Crystal & Space group & System & Theory & Surface energy per unit area [J m-2] \\
\hline
NaFeH$_{3}$(11$\bar{2}$0) & P6$_{3}$/mmc & 10.0 Å thick & PET-OMat-S (machine-learned potential) & 0.33 \\